DFT results

Cu6 Ge1 Zn2 (space group No. 2) | RPA on RPBE's orbitals, for r²SCAN's lowest face | E_surf (RPA) 1.20 J/m^2